DFT results

According to DFT (r2SCAN), an In atom (neighbours O at 2.12, 2.15 and 2.17 Å; H at 1.78 Å; nearest metal Ga at 3.34 Å; 1.78 Å from the defect) at an O vacancy with one H 2.6 Å away (charge 0; as H on metal; the missing O was bonded to 4 In; the metals nearest to the vacant site are In at 2.1 Å, In at 2.2 Å, In at 2.6 Å, In at 2.7 Å and Ga at 3.6 Å) in low-density amorphous structure of InGaZnO₄ at 5.53 grams per cubic centimetre (remark: a learned potential made the glass; this form is never the stable one in HSE06) has a local s spin magnetization inside the PAW sphere of 0.022 electrons, an atomic p spin population (PAW sphere) of 0.061 electrons and a d-projected spin population within the atomic PAW sphere of 0.008 electrons.